Simulation summary

C<sub>8</sub>H<sub>3</sub>ClN<sub>3</sub>OS<sub>4</sub> (Pna2<sub>1</sub>, no. 33) by r²SCAN+rVV10 -> net moment 0.05 μB/atom
AuSnF<sub>6</sub> (P-1, no. 2) by r²SCAN+rVV10 -> net moment 0.00 μB/atom
TiWNi<sub>14</sub> (P4/mmm, no. 123) by r2SCAN -> net moment 0.30 μB/atom
Li3Mg2WO6 (C2/m) by r²SCAN+U -> net moment 0.00 μB/atom
Cs<sub>2</sub>IrTe<sub>3</sub>O<sub>12</sub> (C2/m, no. 12) by r2SCAN -> net moment 0.06 μB/atom
TiCr5Ga2 (P-4m2) by r2SCAN -> net moment 0.15 μB/atom
Ti<sub>2</sub>Mn<sub>3</sub>Co (R-3m, no. 166) by r2SCAN -> net moment 1.22 μB/atom
Ti<sub>11</sub>Zn<sub>9</sub>Ga<sub>4</sub> (Cmmm, no. 65) by r2SCAN -> net moment 0.03 μB/atom
V3Mn5 (Cmmm) by r2SCAN -> net moment 0.62 μB/atom
La<sub>6</sub>Fe<sub>2</sub>Au (Immm, no. 71) by r2SCAN -> net moment 0.00 μB/atom
Sr<sub>2</sub>MnRh<sub>4</sub>Ge<sub>3</sub> (P-4m2, no. 115) by r2SCAN -> net moment 0.00 μB/atom
Ba<sub>2</sub>PbOsO<sub>6</sub> (P-1, no. 2) by r2SCAN -> net moment 0.20 μB/atom
MnAl<sub>2</sub>Se<sub>2</sub>S<sub>2</sub> (C2, no. 5) by r2SCAN -> net moment 0.00 μB/atom
BaNiRuAs2 (I-4m2) by r2SCAN -> net moment 0.09 μB/atom
RbNaOsF6 (P312) by r2SCAN -> net moment 0.22 μB/atom
Mn<sub>2</sub>Si(P<sub>2</sub>O<sub>7</sub>)<sub>2</sub> (C2/c, no. 15) by r²SCAN+U -> net moment 0.00 μB/atom
Lu<sub>2</sub>Ni<sub>3</sub>B<sub>6</sub> (Cmmm, no. 65) by r2SCAN -> net moment 0.04 μB/atom
CrMn<sub>2</sub>Ru (P4/mmm, no. 123) by r2SCAN -> net moment 1.01 μB/atom
MgMn6As4 (P-6m2) by r2SCAN -> net moment 0.05 μB/atom
Ni<sub>3</sub>Rh<sub>3</sub>Pt (R-3, no. 148) by r2SCAN -> net moment 0.75 μB/atom
CsRbNpO<sub>4</sub> (I4mm, no. 107) by r²SCAN+U -> net moment 0.00 μB/atom
VFe<sub>4</sub>Ni<sub>15</sub> (P4/mmm, no. 123) by r2SCAN -> net moment 0.00 μB/atom
CsRbIrF6 (P312) by r2SCAN -> net moment 0.11 μB/atom
Sr<sub>2</sub>Cu<sub>3</sub>O<sub>4</sub>I<sub>2</sub> (I4/mmm, no. 139) by r2SCAN -> net moment 0.09 μB/atom
Fe<sub>4</sub>CoIr<sub>5</sub> (Pmmm, no. 47) by r2SCAN -> net moment 0.00 μB/atom
MnRhVO6 (P-31c) by r²SCAN+U -> net moment 0.00 μB/atom
BaCo(CO3)F2 (P63) by r²SCAN+U -> net moment 0.00 μB/atom
Na<sub>3</sub>MnBr<sub>6</sub> (C2/c, no. 15) by r²SCAN+U+rVV10 -> net moment 0.40 μB/atom
Sr3La2CoFe4O15 (R-3m) by r²SCAN+U -> net moment 0.76 μB/atom
MoCrCo<sub>2</sub> (P4/mmm, no. 123) by r2SCAN -> net moment 0.28 μB/atom
Tl3SrMn2Cl9 (P-3m1) by r²SCAN+U+rVV10 -> net moment 0.00 μB/atom
CoSbO<sub>4</sub> (Cmmm, no. 65) by r²SCAN+U -> net moment 0.00 μB/atom